SevenNet-l3i5 (machine-learned potential) run on Sr2HfRuO6 (P4/mmm), -3% (110) biaxial strain finished: energy difference ΔE with respect to the unstrained lattice = 28.30 meV per atom, mean biaxial stress (tension positive) = -11.96 GPa
PET-MAD-S 1.6 (machine-learned potential) run on In2GaAlSb4 (Pmm2), ε = +3% along [010], all other strain components zero finished: energy difference ΔE with respect to the unstrained lattice = 7.180 meV per atom, axial stress under uniaxial loading (tensile positive) = 2.357 GPa
GGA-PBE run on lithium metagermanate (Cmc2_1), +1% (010) biaxial strain finished: energy difference ΔE with respect to the unstrained lattice = 0.958 meV per atom, mean biaxial stress (tension positive) = 1.371 GPa
PET-MAD-S 1.6 (machine-learned potential) run on Hf2S3O (P2_1), +2.4% (001) biaxial strain finished: energy difference ΔE with respect to the unstrained lattice = 11.97 meV per atom, mean biaxial stress (tension positive) = 4.150 GPa
GGA-PBEsol run on ScInO3 (R3c), -0.75% (10-10) biaxial strain finished: energy difference ΔE with respect to the unstrained lattice = 1.234 meV per atom, mean biaxial stress (tension positive) = -1.900 GPa
PET-MAD-S 1.6 (machine-learned potential) run on ScInN2 (R-3m), ε = +1.6% along [0001], all other strain components zero finished: energy difference ΔE with respect to the unstrained lattice = 3.658 meV per atom, axial stress under uniaxial loading (tensile positive) = 5.990 GPa
GGA-PBEsol run on MgGeN2 (P3m1), +1% biaxial strain in the (0001) plane finished: energy difference ΔE with respect to the unstrained lattice = 2.192 meV per atom, mean biaxial stress (tension positive) = 3.024 GPa
PET-OMat-S (machine-learned potential) run on Ba2MnFeO6 (P4/mmm), +3% biaxial strain in the (001) plane finished: energy difference ΔE with respect to the unstrained lattice = 13.25 meV per atom, mean biaxial stress (tension positive) = 5.120 GPa
MACE-MPA-0 (machine-learned potential) run on fluorite-type cobalt disilicide, -3% uniaxial strain parallel to [110] finished: energy difference ΔE with respect to the unstrained lattice = 6.810 meV per atom, axial stress under uniaxial loading (tensile positive) = -5.268 GPa
PET-OMAD-S (machine-learned potential) run on Ti4B3C (Pm), +2.4% biaxial strain in the (001) plane, other dimensions held finished: energy difference ΔE with respect to the unstrained lattice = 18.04 meV per atom, mean biaxial stress (tension positive) = 11.47 GPa
r²SCAN run on Ta3W2C5 (R-3m), +1.5% (0001) biaxial strain finished: energy difference ΔE with respect to the unstrained lattice = 9.587 meV per atom, mean biaxial stress (tension positive) = 9.399 GPa
PET-MAD-S 1.6+D3(BJ) (machine-learned potential) run on KGe3P3 (Pmc2_1), +1.2% (001) biaxial strain finished: energy difference ΔE with respect to the unstrained lattice = 1.676 meV per atom, mean biaxial stress (tension positive) = 0.864 GPa